Computed values

r2SCAN with a full core hole predicts that an O atom (neighbours Ga at 1.91 Å (which has 5 O), Zn at 2.01 Å (5 O), In at 2.08 Å (4 O); 2.61 Å from the defect) at an O vacancy (charge 0; the missing O was bonded to 2 In, 1 Ga and 1 Zn; nearest metals In at 1.8 Å, Zn at 1.9 Å, Ga at 2.2 Å, In at 2.7 Å and Zn at 3.2 Å) in InGaZnO₄ in the amorphous state (broadening = 1 eV, energy calibrated to expt. ZnO peak) (remark: such values missed their lab check; a learned potential made the glass) has a X-ray absorption onset E_onset at the O K edge (0.25 Mb criterion) of 531.24 eV, an O K-edge absorption centroid position in the 528–548 eV window of 538.48 eV, an energy of the 1st of 2 peaks in the oxygen K-edge X-ray absorption spectrum of 533.7 eV and an E_peak (O K-edge XAS, 2nd of 2 peaks) of 539.7 eV.